{"formula": "the reaction Si3H8* → SiH3SiH2* + SiH3* on Co/Si-terminated CoSi(100) precovered with 8.5 Cl per nm²", "case": "1.17 nm² cell", "xc": "harmonic transition-state theory on optB88-vdW//rev-vdW-DF2", "remark": "the same calculation in rev-vdW-DF2 missed its lab check on clean surfaces' barriers; the surface itself rearranges; it may split as it lands; no saddle, and the path may rise further", "log10 of the forward rate constant in s⁻¹ (200 °C)": -14.6, "log10 of the forward rate constant in s⁻¹ (300 °C)": -9.7, "log10 of the forward rate constant in s⁻¹ (400 °C)": -6.2}
{"formula": "Al(CH3CH(CH2)CH3)3 adsorbed on Al/Sc-terminated Al3Sc(111) precovered with 6.9 Br per nm²", "case": "2.03 nm² cell", "xc": "r2SCAN+rVV10//rev-vdW-DF2", "remark": "the same calculation in rev-vdW-DF2 missed its lab check on clean surfaces", "adsorption energy (negative if bound) [eV]": -0.82}
{"formula": "NiF2(110)", "case": "reaction Ni* + 2 F* + SiI4(g) → Ni vacancy + NiFI(g) + SiFI3(g) at a top Ni atom (originally bonded to 5 F), 1.20 nm² cell", "xc": "r2SCAN+rVV10", "remark": "this method missed its lab check on which materials etch", "overall reaction energy per atom removed [eV]": 4.29}
{"formula": "zirconium diffusion along the Σ11 (113)[11̄0] symmetric tilt grain boundary in face-centered cubic rhodium", "xc": "DFT (PBEsol)", "remark": "the same calculation in r2SCAN missed its lab check", "activation energy including any defect formation (along [1-10]) [eV]": 2.66, "activation energy including any defect formation (along [33-2]) [eV]": 3.49, "activation energy in the easiest direction minus the bulk's [eV]": -1.14, "activation energy in the easiest direction minus the bulk's, plus the segregation energy [eV]": -1.45}